First-principles data

1. MgAg2In intermetallic (space group Fm-3m): PBE (remark: without LO-TO splitting) top optical phonon 195 cm-1